First-principles data

We ran PBEsol on Sc2Se3 (space group C2/c) and found that its lowest optical phonon at the zone centre (negative if imaginary) is 60.93 cm⁻¹, its mean lattice thermal conductivity at 300 K is 4.168 W/(m K) and its mean lattice thermal conductivity at 300 K with a single isotope of each element is 4.264 W/(m K).
We ran LDA on Mg3Zr2 (space group R-3m) (remark: without LO-TO splitting) and found that its top optical phonon is 255 cm-1.
When ZrS3 (space group P21/m) (+1% uniaxial strain along [100]) is calculated with rVV10, the energy relative to the unstrained cell is 0.567 meV/atom and the uniaxial stress, positive in tension is 0.929 GPa.
We ran GFN1-xTB (tight binding) on wurtzite GaN (-2% biaxial strain in the (10-10) plane) and found that its energy relative to the unstrained cell is 6.701 meV/atom and its mean in-plane stress, positive in tension is -4.236 GPa.
We ran LDA on In4PN2Sb (space group Pm) and found that its density of states within about 0.2 eV of the Fermi level is 0.158 states/eV per atom.
We ran PBEsol on ScIn2AuO6 (space group P-1) and found that its transverse speed of sound in a polycrystal is 2.750 km/s and its elastic Debye temperature is 401.0 K.
We ran PBEsol on FeNiAl2 (space group P4/mmm) and found that its lowest optical phonon at the zone centre (negative if imaginary) is 199.5 cm⁻¹.
We ran PBEsol+SOC on CaY2InS (space group P4/mmm) and found that its density of states within about 0.2 eV of the Fermi level is 0.428 states/eV per atom.